At the SevenNet-l3i5 (machine-learned potential) level, O-site N (site 1 of 2) in GeSiO$_{4}$ (#20) (site fraction 1/16) shows an energy of substitution of 4.99 eV.
At the GGA-PBEsol level, Ba$_{2}$Ag$_{2}$CS (#187) shows a DOS within ~0.2 eV of E$_{F}$ of 0.119 states/eV per atom.
At the GGA-PBE level, a neutral Ga vacancy defect in Ga$_{4}$AsP$_{3}$ (#215) (32-atom host supercell, chemical potentials taken from the elemental phases) shows a formation energy E$_{f}$ of 4.00 eV.
According to PBE+D3, a two-dimensional (2D) nanosheet of Bi$_{2}$Sb$_{2}$Se$_{3}$Te$_{3}$ (#12) (2 layers thick) has a cleaving energy of 0.43 J/m2.
According to PBE+D3(BJ), a neutral Nb-on-W antisite defect (site 1 of 2) in TaNbW$_{2}$Se$_{8}$ (#25) (24 atoms per supercell) has an average outward movement of the atoms coordinating the defect site of 0.029 Å and a maximum displacement of a host atom from its unrelaxed position of 0.029 Å.
At the GGA-PBEsol level, a slab cut parallel to the (001) plane of MgZnO$_{2}$ (approximately 11 Å thick, with Hg on the outermost Zn sites) shows a calculated VBM–CBM gap of 0.00 eV.
According to r²SCAN, the (10-10) surface of MgZnSe2 (R-3m) (7.7 Å film) has a mean NN distance of 2.452 Å, a slab thickness between the outermost nuclei of 7.271 Å and a separation of the closest pair of atoms of 2.352 Å.
According to DFT-LDA, a GaBAs$_{2}$(11$\bar{2}$0) slab (#160) (t$_{film}$ = 7.4 Å) has an E$_{vac}$ − E$_{CBM}$ of 4.46 eV.